Calculated properties

| Compound | Space group | System | Functional | Remark | Result | experimental value |
|---|---|---|---|---|---|---|
| BSbO₄ | I4₁/amd | - | r2SCAN | - | hole mass (harmonic mean over directions) 1.758 m_e | - |
| MgPbHfTiO₆ | Amm2 | at 6 GPa | optB88-vdW | - | hole mass (harmonic mean over directions) 0.661 m_e | - |
| hafnium zirconium oxide Hf₃ZrO₈ | Amm2 | - | SCAN | doubtful | hole mass (harmonic mean over directions) 1.252 m_e | - |
| tungsten molybdenum telluride WMo₃Te₈ | Imm2 | +2.4% uniaxial strain along [010], other dimensions held | rev-vdW-DF2 | doubtful | hole mass (harmonic mean over directions) 0.697 m_e | - |
| manganese zirconium oxide MnZrO₃ | R3c | -2% biaxial strain in the (0001) plane | PBE | doubtful | hole mass (harmonic mean over directions) 6.360 m_e | - |
| cubic BaZrO₃ | Pm3̄m | - | PBEsol | doubtful | hole mass (harmonic mean over directions) 1.182 m_e | - |
| Hf₃GeO₈ | Cmmm | at 3 GPa | r2SCAN | doubtful | hole mass (harmonic mean over directions) 0.861 m_e | - |
| MgZnPI | P3m1 | - | PBE+D3 | doubtful | hole mass (harmonic mean over directions) 0.512 m_e | - |
| KBe2BO3F2 | R32 | at 10 GPa | PBEsol | - | hole mass (harmonic mean over directions) 2.567 m_e | - |
| Rb4MoS4 | P-43m | - | MS2 | - | hole mass (harmonic mean over directions) 2.473 m_e; largest spin moment on one atom 1.385 μB | - |
| sodium calcium yttrium selenide Na₃CaYSe₄ | P4̄3m | - | r2SCAN | - | hole mass (harmonic mean over directions) 1.227 m_e | - |
| zinc blende CuI | - | -1.5% biaxial strain in the (111) plane | LDA | - | hole mass (harmonic mean over directions) 0.368 m_e | unstrained CuI (F-43m): hole mass = 1.4 m_e (from emission band temperature shift, exciton-electron collision emission) |
| ZrSiC₂ | P3m1 | - | rSCAN | doubtful | hole mass (harmonic mean over directions) 0.796 m_e | - |
| gallium aluminum antimonide GaAlSb₂ | Cm | +4.5% shear strain between [100] and [010] | RPBE | - | hole mass (harmonic mean over directions) 0.082 m_e | - |
| SnSiS4 | P3m1 | - | r2SCAN | - | hole mass (harmonic mean over directions) 0.695 m_e | - |
| sodium bismuth vanadium oxide Na₂BiVO₆ | R3 | on the lattice of Na2BiNbO6 | PBEsol | doubtful | hole mass (harmonic mean over directions) 3.364 m_e | - |
| Sr2BiTaO6 | Pmm2 | - | r2SCAN | doubtful | hole mass (harmonic mean over directions) 1.135 m_e | - |
| Pb4SSe3 | Pmmm | - | r2SCAN | doubtful | hole mass (harmonic mean over directions) 0.131 m_e | - |
| Ge3Si3N8 | P-6 | -3% biaxial strain in the (0001) plane | PBE+D3 | - | hole mass (harmonic mean over directions) 1.232 m_e | - |
| Cd₅S₃Se₂ | Cm | - | r2SCAN | - | hole mass (harmonic mean over directions) 0.307 m_e | - |
| lanthanum aluminum indium nitride LaAlInN₃ | P3m1 | - | PBEsol | - | hole mass (harmonic mean over directions) 0.657 m_e; shear modulus (Hill average) 43.11 GPa; Young's modulus (Hill average) 118.9 GPa; elastic constant C11 220.1 GPa; elastic constant C12 147.9 GPa | - |
| Li2CuTeS3I | Cm | +2% biaxial strain in the (010) plane | PBEsol | - | hole mass (harmonic mean over directions) 0.731 m_e | - |
| CdSnGe₂O₇ | C2 | -2.4% biaxial strain in the (001) plane, other dimensions held | PBEsol | - | hole mass (harmonic mean over directions) 2.341 m_e; energy relative to the unstrained cell 14.10 meV/atom; mean in-plane stress, positive in tension -7.140 GPa | - |
| Ga₇AlP₃As₅ | Pm | +2% biaxial strain in the (001) plane, other dimensions held | PBEsol | - | hole mass (harmonic mean over directions) 0.123 m_e; energy relative to the unstrained cell 9.323 meV/atom; mean in-plane stress, positive in tension 3.441 GPa | - |